mBEEF gives a neutral Ag vacancy in Ag2 F5 Pd1 (P-1, No. 2) (pure-element reservoirs, 32-atom supercell) (remark: doubtful: it includes the strain energy of another functional's geometry) a defect formation energy of 0.51 eV.